Computed values

rhombohedral Ba₃FeRuO₈ [R3m] was studied in MS-B86bl, where its DOS spin polarization near EF equals 1.45 % and its maximum local spin moment equals 2.885 Bohr magnetons.
Within HSE06 hybrid DFT, the point defect Va_N× (site 4 of 6) in trigonal Hf₃Ti₂VN₆ [P3m1] (48-atom cell) is found to have a DOS spin polarization near EF of 5.18 % and a maximum local spin moment of 1.755 Bohr magnetons.
Within r2SCAN meta-GGA, trigonal Cu₉CoSb₂ [P3̄m1] is found to have a DOS spin polarization near EF of -7.99 % and a maximum local spin moment of 1.984 Bohr magnetons.
Within optB88-vdW, the point defect Co_Mn in L12 MnPt₃ (1 in 8) is found to have a DOS spin polarization near EF of 13.06 %, a total magnetization of the cell of 32.24 Bohr magnetons and a maximum local spin moment of 3.696 Bohr magnetons.
The point defect Co_Ni in tetragonal PtNiCu₂ [I4/mmm] (1 in 8) was studied in r2SCAN meta-GGA (remark: doubtful), where its DOS spin polarization near EF equals -33.44 % and its total magnetization of the cell equals 5.656 Bohr magnetons.
A slab model of the (100) surface of TiCo₂Al (about 9 Å thick (on the ordered crystal's own axes), with Ni for the outermost Al) was studied in GGA-PBEsol, where its DOS spin polarization near EF equals -31.67 % and its maximum local spin moment equals 1.093 Bohr magnetons.
Within GGA-PBEsol, a slab model of the (001) surface of Co₂Pt (about 11 Å thick) (remark: doubtful) is found to have a DOS spin polarization near EF of -74.21 %.
Within BLYP, the point defect Se_S (3-fold site) in lacunar spinel Mo₄GaS₈ [F4̄3m] (12.5% Se) is found to have a DOS spin polarization near EF of -9.15 %, a total magnetization of the cell of 0.814 Bohr magnetons and a maximum local spin moment of 0.176 Bohr magnetons.
Fe11Si5 [Pm-3m] was studied in r2SCAN meta-GGA (remark: doubtful: the average over energy may be far from the value at the Fermi level itself, and can even change the other way), where its DOS spin polarization near EF equals -11.30 %.
rhombohedral MgVF₆ [R3̄] was studied in SOGGA, where its DOS spin polarization near EF equals 99.45 % and its maximum local spin moment equals 0.964 Bohr magnetons.
Within r2SCAN meta-GGA, the point defect Fe_Ir in hexagonal Ca₅Ir₃O₁₂ [P6̄2m] (1 in 6) is found to have a DOS spin polarization near EF of 13.30 %, a total magnetization of the cell of 1.679 Bohr magnetons and a maximum local spin moment of 3.424 Bohr magnetons.
Within GGA-PBEsol, the (110) surface of Ti3TaCoAl5 [P4mm] (7.9 Å film) (remark: doubtful) is found to have a DOS spin polarization near EF of 0.39 %.
Within SCAN, Ca substituting for V in spinel MgV2O4 [Fd-3m] (25% Ca) (remark: not the ground state) is found to have a DOS spin polarization near EF of 100 %, a total magnetization of the cell of 5 Bohr magnetons and a maximum local spin moment of 1.561 Bohr magnetons.
A (010) slab of orthorhombic BaAg₂VS₄ [I222] (10.5 Å film) was studied in HSE06 hybrid DFT, where its DOS spin polarization near EF equals 99.99 %.
Within r2SCAN meta-GGA, the point defect Rh_Co (next to 6 Co, 3 Ni and 3 Pd) in rhombohedral Co₂Pd₂Ni₃ [R3m] (25% Rh) is found to have a DOS spin polarization near EF of -59.61 %, a total magnetization of the cell of 12.3 Bohr magnetons and a maximum local spin moment of 2.099 Bohr magnetons.
The point defect Cu_Ru (site 2 of 5) in trigonal Ru₅Ni₃ [P3m1] (5% Cu) was studied in r2SCAN-L, where its DOS spin polarization near EF equals -10.79 % and its maximum local spin moment equals 0.348 Bohr magnetons.